Na3Fe3NiO8 (space group R-3m), +0.8% biaxial strain in the (0001) plane; PBEsol (remark: doubtful); strain normal to the (0001) plane: -0.574 %
InGaSe2 (space group R3m), +2% biaxial strain in the (0001) plane; PBE+D3(BJ); strain normal to the (0001) plane: -1.495 %
Ca3Ag3SbPAs (space group P-6), -1% (0001) biaxial strain; PBEsol; strain normal to the (0001) plane: 0.796 %
Ti4HfCN4 (space group R3m), -0.75% biaxial strain in the (0001) plane; LDA; strain normal to the (0001) plane: 0.556 %